compound & space group & case & functional & remark & result \\
\hline
clean RuAl(110) & - & S atom (bonded to 2 Ru and Al of the surface) of reacted COS (split into CO (on Ru) and S (on Al and Ru)), coverage 1.00 × 10¹⁴ cm⁻² & PBEsol ΔSCF on r2SCAN+rVV10 geometries & not checked against measurements; other products may be lower & S 2p3/2 binding energy shift relative to S bonded to C in gas-phase COS (work function of the adsorbate-free surface added) -4.40 eV \\
dissociative attachment process e + ReO3 → O + ReO2⁻ in the gas phase & - & - & ωB97M-V//ωB97X-D3(BJ) & not checked against measurements & thermodynamic threshold (T = 0 K) 3.76 eV \\
ZrF3⁺ formation via neutral loss of NH2 from ZrF3(NH2)⁺ in the gas phase & - & - & ωB97M-V//ωB97X-D3(BJ) & not checked against measurements & ΔE of dissociation at 0 K 2.44 eV \\
Si(100)-(2×1) slab, one OH plus one H per dimer, every OH on the same row side, after Cl substitution of 1.7 OH per square nanometre & - & 1.18 nm^2 surface supercell & r2SCAN+rVV10 & from a provisional projection & mean Cl-Si ICOHP for added chlorine bonded to 1 Si -6.66 eV; ICOBI_avg (Cl–Si) for added Cl with 1 Cl–Si bonds 0.84 \\
low-cristobalite SiO2(101) carrying 4.9 single silanol (≡Si–OH) sites per nm² & - & etch step (*O)3Si(SH) + H2O(g) → (*O)3Si(OH) + H2S(g) (H2O replacing SH), supercell cross-section 1.63 nm² & HSE06-D3(BJ)//r2SCAN+rVV10 & not checked against measurements & adsorption energy E_ads before reaction (negative = exothermic) -0.73 eV; relative energy of the separated products (separated reactants = 0) -0.38 eV; reaction energy from separated reactants to adsorbed products -0.76 eV; desorption energy of the gas-phase product 0.38 eV \\
monoclinic hafnia & No. 14 & N–N complex (N(O)–N(O)), charge +1, spin 1/2, on the O site with 3 Hf at a mean 2.08 Å and the O site with 3 Hf at a mean 2.08 Å, about C1 symmetry, nucleus: O with 3 Hf at 2.05 to 2.11 Å, 2.72 Å from the atom with the most spin & DD-PBE0 on HSE06 geometries & - & ¹⁷O Fermi contact term -6.56 MHz; ¹⁷O anisotropic hfi parameter (A∥ − a)/2 -3.37 MHz; ¹⁷O quadrupole coupling constant -0.86 MHz; Voronoi spin population of the atom 0.019 electrons \\
surface-hydroxylated (0001) α-Al2O3 (areal density of bridging OH = 15.3 nm⁻²) & - & surface O atom (bonded to H and 2 Al, and to Hf of the adsorbate; donating 2 H bonds to O; level with the adsorbate-free surface's top heavy atom; O-Al 1.86 to 2.09 Å, O-adsorbate Hf 2.25 Å) beside the adsorbed product of the step O-H* + HfI4 → O-HfI3* + HI, coverage 0.73 × 10¹⁴ cm⁻² & r2SCAN ΔSCF on r2SCAN+rVV10 geometries & its lab check passed, but had no case like this; the product may have lower forms & EB(O 1s) (adsorbate-free surface E_vac = 0, calibrated to one experimental line) 535.95 eV; O 1s chemical shift referenced to the substrate's own O 1s line 1.71 eV; initial-state O 1s chemical shift referenced to the substrate signal 1.47 eV; core-hole screening contribution to the O 1s BE shift relative to the substrate signal 0.24 eV \\
non-crystalline In–Ga–Zn oxide with [In]:[Ga]:[Zn] = 1:3:6 & - & O atom (bonded to 2 In and 2 Zn; 3.77 Å from the defect) at an O vacancy holding one H (charge -1; as H on metal; the missing O was bonded to 2 Ga and 2 Zn; nearest metals Ga at 1.3 Å, Zn at 1.8 Å, Zn at 2.0 Å, Zn at 3.1 Å and Ga at 3.6 Å) & DFT (r2SCAN) & not checked against measurements; a learned potential made the glass; metals trap two of the electrons, and in HSE06 such forms are almost never as stable as charge +1; includes a lasting rearrangement of the glass; without the cell's charged background, about 0.2 eV higher per unit of positive charge; with the core hole its sign may differ & initial-state ΔBE(O 1s) vs. the O mean in the defect-free film -0.27 eV; O 1s binding energy shift in the initial-state approximation, relative to the same atom without the defect -0.04 eV \\
gas-phase reaction Al(CH2CHCH2)(CH3)2 → Al(CH2CHCH)(CH3) + CH4 & - & - & rev-vdW-DF2//PBE0-D3(BJ) & the same calculation in ωB97M-V missed its lab check on main-group barriers & one-step enthalpy of activation, 298 K 186.1 kJ/mol \\
h-BN-like Al0.75Sc0.25N with 16.7% Y substitution on the cation sublattice, layers constrained to be planar & - & in-plane lattice fixed to that of wurtzite (0001) at +1% biaxial strain, one Al28Sc12Y8N48 special quasirandom structure & HSE06 on r2SCAN+rVV10 geometries & not checked against measurements & valence band maximum relative to that of the wurtzite film, aligned at the anions 1.14 eV; E_CBM − E_CBM(wurtzite film), aligned at the anions -0.59 eV \\
rhodium aluminide (RhAl) & No. 221 & (211) facet & r2SCAN+rVV10//rev-vdW-DF2 & not checked against measurements & E_surf 2.57 J m⁻² \\
reaction Ti(N(CH3)2)2Cl2(g) + 3 SiH2Cl2(g) → TiSi2(s) + 2 CH3NCH2(g) + SiCl2(g) + H2(g) + 6 HCl(g) & - & - & ωB97M-V with measured sublimation enthalpies and rev-vdW-DF2's formation energy of the solid & this method missed its lab check & ΔrH(298 K) 7.67 eV \\
O vacancy near the amorphous ZrO2/amorphous Al2O3 interface & - & d = 1.1 Å from interface 2 into a-Al2O3, first shell 2 Al / 1 Zr, EF = EV (a-ZrO2), μ ref. O2 molecule & hybrid DFT (HSE06) & one site in one model; not checked against measurements & ΔHf (q = +1) 2.34 eV; ΔHf (q = 0) 6.04 eV \\
cubic dysprosia & - & substitutional Ga on the Dy site, Wyckoff 8a site, 6-fold coordinated by O, mean neighbour distance 2.28 Å & r2SCAN with HSE06 band edges & - & maximum stable charge state, q_max 2 e; lowest stable net charge -2 e \\
the reaction SiH4* → SiH3* + H* on Mo(110) & - & - & r2SCAN+rVV10//rev-vdW-DF2 & not checked against measurements & reaction energy with each species adsorbed separately -0.39 eV \\
NHNH(ads) on Ir(211) & - & - & detailed balance with unit sticking on RPBE//rev-vdW-DF2 & the same calculation in rev-vdW-DF2 missed its lab check on binding energies & log10 of the rate constant for desorption in s⁻¹ at 200 °C -6.6; log10 of the rate constant for desorption in s⁻¹ at 300 °C -2.5; log10 of the rate constant for desorption in s⁻¹ at 400 °C 0.4 \\
Ga dangling bond (backed by three N) with Ge in place of the Ga near the interface of Al2SiO5 on GaN(0001) & - & at a depth of 0.8 Å in GaN, measured from interface 1 between its Ga face (0001) and Al2SiO5 & hybrid DFT (HSE06) & one site in one model; this method missed its lab check & Fermi contact coupling of 73Ge at the atom carrying the most spin, charge state +1 -466.7 MHz \\
δ-hafnium nitride & - & at the r2SCAN equilibrium geometry & DFT (PBEsol) & - & resistivity–mean free path product, constant-λ approximation 6.55 ×10⁻¹⁶ Ω m² \\
single hydrogen atom at an oxygen vacancy site in amorphous In-Ga-Zn oxide, cation ratio In:Ga:Zn = 3:1:1 & - & mean over 3 sites with 3 In around the site, Fermi level at the conduction band minimum, against ½O2 and ½H2 & hybrid DFT (HSE06) & a learned potential made the glass; not checked against measurements & charged-state formation energy (q = +1) 2.76 eV \\
Heusler Cu2HfAl & No. 225 & at the r2SCAN equilibrium geometry & HSE06 + Boltzmann transport with a constant relaxation time & the same calculation in r2SCAN missed its lab check on Hall coefficients for a constant mean free path & ordinary low-field Hall coefficient RH at 295 K (negative for electrons) -2.07 ×10⁻¹⁰ m³/C \\
copper (Cu) & No. 225 & manganese as a solute on the (100) face, substitutional Mn on a top-layer Cu site at the step foot of unreconstructed vicinal (9 -1 1), 11.4 Å wide terraces, one Mn every 7.6 Å along the [011] step direction & DFT (PBEsol) & - & Mn site moment, m(Mn) 3.8 μ_B \\
the gas-phase reaction Si(CH3)3(NHSi(CH3)3) + SiH3NHSiH3 → Si(CH3)3(N(SiH3)2) + Si(CH3)3(NH2) & - & second reactant: a molecular model of an imide bridge; surface modeled: silicon nitride & r2SCAN-D4//ωB97X-D3(BJ) & not checked against measurements & H(TS) − H(separated reactants) at 298 K on the singlet (S = 0) surface 130.4 kJ/mol \\
aluminum nitride (AlN) & - & substitutional Si on the Al site, charge -1, atom: Si with 3 N at 1.80 to 1.82 Å and 2 Al at 2.45 Å, part of the defect & HSE06 ΔSCF on r2SCAN geometries & such values missed their lab check; the frozen core may make Si's shifts 10 to 20% too large & Si 2p BE shift referenced to the silicon-on-aluminum defect with charge +1 -2.69 eV \\
ZrO2:Ba (Pca2₁, 3.12% cation-site substitution, 1.56% of O sites vacant for charge balance) & - & (001) epitaxial film, biaxial strain of -2%, alloy modelled by one Zr31BaO63 SQS, spatially uniform switching by oxygen transit through the metal planes, via Pbcm & r2SCAN+rVV10 & not checked against measurements & ferroelectric switching barrier 110.7 meV per formula unit; reaction energy of polarization switching, E_final − E_initial, without dopant rearrangement -0.1 meV per formula unit; spontaneous polarization Ps (half the switched charge along c) 60.9 μC/cm2 \\